Computed values

When TaBiSr2O6 (space group Pmm2, no. 25) (fixed Ca2BiTaO6 cell) is calculated with r2SCAN+rVV10, the average electron effective mass is 2.53 mₑ.
When tetragonal perovskite TiPbO3 (+2% biaxial strain parallel to (110), zero out-of-plane strain) is calculated with GGA-PBEsol (remark: doubtful), the average electron effective mass is 0.87 mₑ.
We ran GLLB-SC on Al2Ga6Te3Se3S2 (space group Pm) and found that its average electron effective mass is 0.56 mₑ.
We ran GGA-PBE on gamma-CuI and found that its average electron effective mass is 0.15 mₑ. Experimentally, it has an electron mass of 0.3 m_e (γ, zincblende).
We ran AM05 on Zn5SeTe4 (space group R3m, no. 160) and found that its average electron effective mass is 0.10 mₑ.
We ran LDA on calcite-type GaBO3 ((10-10)-plane biaxial strain: +3%) and found that its average electron effective mass is 0.56 mₑ.
When LaSi2NbO8 (space group I-4m2) is calculated with GGA-PBEsol (remark: doubtful), the average electron effective mass is 3.07 mₑ.
We ran r²SCAN on ScInN2 (space group P3m1, no. 156) and found that its average electron effective mass is 0.22 mₑ.